Q: What does optB86b-vdW give for NiPdGe in P-62m (remark: doubtful: it includes the strain energy of another functional's geometry)?
A: The energy of mixing from Pd2Ge and Ni2Ge in the P-62m structure is 89.22 meV/atom.